Calculated properties

Calculations on interstitial H at the Σ9 (221)[1-10] symmetric tilt grain boundary in diamond-cubic Si (most stable site, charge -1, one solute atom per 1.33 nm²) with r²SCAN (remark: no finite-size charge correction) yield a shortest H-Si distance from the solute of 1.61 Å, a Bader charge of the H solute of -0.64 e and a Voronoi volume of the H solute of 17.4 Å³.